- wurtzite ZnO in P6_3mc, chromium-for-zinc substitution, growth conditions most conducive to defect formation: r2SCAN with HSE06 band edges (remark: further charges may be stable) E_form (EF at midgap) 0.02 eV
- luzonite-type Ga0.75Al0.25As, manganese-for-gallium substitution, growth conditions most conducive to defect formation: r2SCAN with HSE06 band edges E_form (EF at midgap) 0.59 eV
- Ge3SiO8 in P3221, Al on Ge's site, site 3a at 0.27 0 2/3, in the growth that favours it most: r2SCAN with HSE06 band edges (remark: further charges may be stable) E_form (EF at midgap) 1.15 eV
- MgCuP in Pnma, magnesium interstitial, growth conditions most conducive to defect formation: r2SCAN with HSE06 band edges (remark: further charges may be stable) E_form (EF at midgap) 3.20 eV
- tetragonal Ba2YTaO6, yttrium-on-barium antisite, growth conditions most conducive to defect formation: r2SCAN with HSE06 band edges (remark: further charges may be stable) E_form (EF at midgap) 0.17 eV
- Ca3BN3 in P4/mmm, O on N's site, site 1c at 0.5 0.5 0, in the growth that favours it most: r2SCAN with HSE06 band edges E_form (EF at midgap) -0.58 eV
- Sr3WN4 in Pmn2_1, niobium-for-tungsten substitution, growth conditions most conducive to defect formation: r2SCAN with HSE06 band edges E_form (EF at midgap) 0.80 eV
- ordered Hf0.5Ti0.5O2 in I4_1/a, nitrogen-for-oxygen substitution, growth conditions most conducive to defect formation: r2SCAN with HSE06 band edges E_form (EF at midgap) 1.86 eV
- Na2HfSi2O7 in P-1, silicon-on-hafnium antisite, growth conditions most conducive to defect formation: r2SCAN with HSE06 band edges (remark: further charges may be stable) E_form (EF at midgap) 1.79 eV
- NdMoO4Br in P-1, niobium-for-molybdenum substitution, 2i, frac. coords. 0.27 0.59 0.63, growth conditions minimizing the defect's E_form: r2SCAN with HSE06 band edges (remark: further charges may be stable) E_form (EF at midgap) 1.49 eV
- monoclinic Ga2O3, potassium in an interstitial position, growth conditions most conducive to defect formation: r2SCAN with HSE06 band edges E_form (EF at midgap) 4.53 eV
- Bi2Mo3O12 in P2_1/c, thulium-for-bismuth substitution, 4e site at (0.26, 0.63, 0.76), most favorable growth conditions for the defect: r2SCAN with HSE06 band edges (remark: further charges may be stable) E_form (EF at midgap) 0.43 eV